Simulation summary

Within GGA-PBEsol, L12 NiPt3 (Pm-3m) is found to have a crystallographic density D$_x$ of 19.13 g/cm3, a mean nearest-neighbour distance of 2.704 Å, a unit cell dimension a of 3.824 Å and an average distance from the Ni site to its 12 nearest neighbors of 2.704 Å.
tetragonal Li$_2$O$_7$PbSb$_2$ (I4/mmm, no. 139) was studied in GGA-PBE, where its crystallographic density D$_x$ equals 6.441 g/cm3, its mean nearest-neighbour distance equals 2.064 Å, its unit cell dimension a equals 4.006 Å, its c-axis length equals 18.52 Å and its average distance from the Sb site to its 6 nearest neighbors equals 2.011 Å.
Ni2GeO4 (Fd-3m) (-0.75% biaxial strain in the (001) plane) was studied in r²SCAN, where its crystallographic density D$_x$ equals 6.108 g/cm3, its mean nearest-neighbour distance equals 1.857 Å, its shortest Ge–neighbor distance in the first coordination shell equals 1.782 Å, its largest Ge–ligand distance in the first coordination shell equals 1.782 Å and its ε$_{zz}$ (z normal to the (001) plane) equals 0.736 %.
Within GGA-PBEsol, rhombohedral Al$_2$N$_5$Sc$_2$Y (R3m, no. 160) (R3m site ordering, fraction of unlike pairs = 30%) is found to have a crystallographic density D$_x$ of 4.723 g/cm3, a mean nearest-neighbour distance of 2.175 Å, a unit cell dimension a of 3.119 Å and a c-axis length of 75.85 Å.
trigonal C$_3$HfMoTa (P$\bar{3}$m1, no. 164) (P$\bar{3}$m1 site ordering, fraction of unlike pairs = 0%) was studied in r²SCAN, where its crystallographic density D$_x$ equals 12.05 g/cm3, its mean nearest-neighbour distance equals 2.224 Å, its unit cell dimension a equals 3.179 Å and its c-axis length equals 15.48 Å.
Within GGA-PBEsol, rhombohedral NiRh (R$\bar{3}$m, no. 166) is found to have a crystallographic density D$_x$ of 10.97 g/cm3, a mean nearest-neighbour distance of 2.564 Å, a unit cell dimension a of 2.609 Å, a c-axis length of 12.45 Å and an average distance from the Rh site to its 12 nearest neighbors of 2.586 Å.
monoclinic GeO$_2$ (C2/c, no. 15) was studied in GGA-PBE, where its crystallographic density D$_x$ equals 3.486 g/cm3, its mean nearest-neighbour distance equals 1.751 Å, its unit cell dimension a equals 9.228 Å, its cell length b equals 5.070 Å, its c-axis length equals 9.284 Å and its lattice angle β of the conventional cell equals 113.4 °. Experimentally, GeO2 (phase not stated) has a density of 4.228 g/cm³ (298 K).
Within GGA-PBEsol, GaScO3 (R-3c) is found to have a crystallographic density D$_x$ of 4.688 g/cm3, a mean nearest-neighbour distance of 1.865 Å, a unit cell dimension a of 5.259 Å, a c-axis length of 14.44 Å and an average distance from the Ga site to its 3 nearest neighbors of 1.806 Å.
rhombohedral Bi$_2$O$_2$Te (R3m, no. 160) was studied in rev-vdW-DF2, where its crystallographic density D$_x$ equals 8.908 g/cm3, its mean nearest-neighbour distance equals 2.575 Å, its unit cell dimension a equals 3.854 Å, its c-axis length equals 25.11 Å and its average distance from the Bi site to its 3 nearest neighbors equals 2.475 Å.
ScAgBr4 (P2/m) was studied in PBE+D3(BJ), where its crystallographic density D$_x$ equals 4.638 g/cm3, its mean nearest-neighbour distance equals 2.681 Å, its unit cell dimension a equals 6.202 Å, its cell length b equals 3.893 Å, its c-axis length equals 7.006 Å and its lattice angle β of the conventional cell equals 91.20 °.
orthorhombic FeMnNi$_5$Pd (Pmm2, no. 25) was studied in GGA-PBEsol, where its crystallographic density D$_x$ equals 9.349 g/cm3, its mean nearest-neighbour distance equals 2.477 Å, its unit cell dimension a equals 3.558 Å, its cell length b equals 3.575 Å, its c-axis length equals 7.130 Å and its average distance from the Pd site to its 12 nearest neighbors equals 2.555 Å.
Within GGA-PBEsol, rhombohedral AgInS$_2$ (R3m, no. 160) is found to have a crystallographic density D$_x$ of 5.574 g/cm3, a mean nearest-neighbour distance of 2.499 Å, a unit cell dimension a of 3.832 Å, a c-axis length of 20.16 Å and a minimum nearest-neighbour distance for Ag of 2.394 Å. When AgInS2 (chalcopyrite, I-42d) is measured, the density is 5 g/cm³ (X-ray).
Within GGA-PBEsol, β-GeTe (+3% (001) biaxial strain) is found to have a crystallographic density D$_x$ of 6.088 g/cm3, a mean nearest-neighbour distance of 2.948 Å, a shortest Ge–neighbor distance in the first coordination shell of 2.948 Å, a largest Ge–ligand distance in the first coordination shell of 3.042 Å and an ε$_{zz}$ (z normal to the (001) plane) of -0.037 %. Experimentally, unstrained GeTe (cubic, Fm-3m) has a density of 6.16 g/cm³ (298 K).
cubic perovskite BaNbO3 (Pm-3m) was studied in GGA-PBE, where its crystallographic density D$_x$ equals 6.562 g/cm3, its mean nearest-neighbour distance equals 2.236 Å, its unit cell dimension a equals 4.129 Å and its average distance from the Nb site to its 6 nearest neighbors equals 2.065 Å. Experimentally, it has a = 4.085 Å (perovskite, first of two samples, powder diffraction).
trigonal C$_4$Mo$_3$Si$_2$Ti$_3$ (P3m1, no. 156) was studied in GGA-PBEsol, where its crystallographic density D$_x$ equals 6.343 g/cm3, its mean nearest-neighbour distance equals 2.192 Å, its unit cell dimension a equals 3.038 Å, its c-axis length equals 17.55 Å and its mean first-shell distance at the Mo site equals 2.145 Å.
Within GGA-PBEsol, Mo2Ru2NiSi4 (P3m1) is found to have a crystallographic density D$_x$ of 6.969 g/cm3, a mean nearest-neighbour distance of 2.385 Å, a unit cell dimension a of 3.863 Å, a c-axis length of 10.42 Å and an average distance from the Ru site to its 8 nearest neighbors of 2.467 Å.